CdSrTl2Cl6 (R-3, no. 148) / r²SCAN+rVV10 / hole effective mass in the ab plane: 2.8 m_0 / hole effective mass along the c axis: 2.6 m_0
Cd2TlCs2Br7 (I4/mmm, no. 139) / r²SCAN+rVV10 / hole effective mass in the ab plane: 2.3 m_0